Simulation summary

L12 VRh<sub>3</sub>, Ta dopant on a vanadium site, substitution level 1/8 / optB88-vdW (remark: doubtful: it includes the strain energy of another functional's geometry) / energy of substitution -0.84 eV
ScHfZr2N (P2/m), Bi substituting for Sc, 1 in 6 / r2SCAN+SOC / electronic density of states near the Fermi level (within about 0.4 eV) 0.803 states/eV per atom
Y3LaO6 (R-3) / GGA-PBEsol / mean atomic volume 15.5 Å³ per atom
Ru<sub>2</sub>Pt<sub>5</sub>AgAl<sub>7</sub> (Cm), neutral Ru-site vacancy (site 1 of 2), 45-atom supercell, referenced to the pure elements / GGA-PBEsol / formation energy E<sub>f</sub> 0.69 eV